DFT results

compound  space group  theory  optical absorption per unit volume of a small spherical particle in water between 400 and 700 nm [μm²/μm³]  optical absorption per unit volume of a small spherical particle in water between 700 and 1350 nm [μm²/μm³]
tetragonal Mg$_6$RhPd  I4/mmm  r2SCAN  16  4.0
orthorhombic SnSb (tin antimonide)  Cmcm  r²SCAN+rVV10  7.3  2.4